Calculated properties

## Si(001)-(2×1):Cl, reaction AsH3(g) + Cl* → AsH2* + HCl(g) (exchange with a surface group; the two bonds swap partners) at a surface Si atom, in-plane supercell area of 2.36 nm²
rev-vdW-DF2//r2SCAN+rVV10 results
remark: not checked against measurements; includes a rearrangement after desorption
overall barrier Eb (biggest climb from any state to a downstream state, up to and including desorption): 1.07 eV

## pristine Ru(0001) surface, reaction F* + SiF3* → SiF4 (ligand's removal by a reducing agent's fragment; following SiF4 → SiF3* + F*; the grafted Si is bonded to three Ru of the surface), A = 1.01 nm² per surface cell
r2SCAN+rVV10 results
remark: not checked against measurements; a higher saddle may lie on the way
max(Ej − Ei) over all states i and later states j of the reaction path, including the desorbed state: 0.46 eV

## LaF3(0001), ligand transfer F* + Hacac → acac* + HF, which hands acac to a top La atom (originally bonded to 9 F), 1.33 nm² cell
rev-vdW-DF2//r2SCAN+rVV10 results
remark: r2SCAN+rVV10 missed its lab check on barriers; a higher saddle may lie on the way; a lower path may exist; other bonds change too; the product has a lower form
largest cumulative energy rise from any state to a later one on the reaction and desorption pathway: 1.56 eV

## SiO2(101) surface (α-cristobalite) bearing 4.9 OH/nm² as single silanols, reaction O-Hf(NEt2)3* + H → O-Hf(NEt2)2(NEtCHMe)* + H2 (hydrogen abstraction by a radical; following O-H* + Hf(NEt2)4 → O-Hf(NEt2)3* + HNEt2; the grafted Hf is bonded to one O and one OH of the surface), A = 1.63 nm² per surface cell
rev-vdW-DF2//r2SCAN+rVV10 results
remark: not checked against measurements; no saddle was found
max(Ej − Ei) over all states i and later states j of the reaction path, including the desorbed state: 0.04 eV

## carbon ingress at the (100) face of palladium, 1.6 C nm⁻², initial state: lowest-energy site ≤ 2.15 Å deep, final state: lowest-energy site 2.15–4.3 Å deep
r2SCAN+rVV10 on rescaled rev-vdW-DF2 geometries results
energy barrier for the entire pathway, neglecting zero-point vibrational energy: 1.32 eV

## nitrogen ingress at the (110) face of molybdenum, 1.8 N nm⁻², initial state: lowest-energy site ≤ 2.15 Å deep, final state: lowest-energy site 2.15–4.3 Å deep
RPBE on rescaled rev-vdW-DF2 geometries results
energy barrier for the entire pathway, neglecting zero-point vibrational energy: 1.46 eV

## hydrogen ingress at the (111) face of platinum, most weakly bound atom of a 14.8 atoms/nm² H adlayer (7 per cell), the rest remaining adsorbed, from its most stable subsurface site within 2.15 Å of the surface to its most stable site at a depth of 2.15–4.3 Å
r2SCAN+rVV10 on rescaled rev-vdW-DF2 geometries results
remark: not checked against measurements
energy barrier for the entire pathway, neglecting zero-point vibrational energy: 0.21 eV

## Cl-covered Ge(110), reaction GeH4(g) + Cl* → H* + GeH3Cl(g) (exchange with a surface group; the two bonds swap partners) at a surface Ge atom, 1.36 nm² cell
ωB97M-V//r2SCAN+rVV10 with a CCSD(T) cluster correction results
remark: not checked against measurements; includes a rearrangement after desorption; includes the strain of a crowded layer
max(Ej − Ei) over all states i and later states j of the reaction path, including the desorbed state: 2.13 eV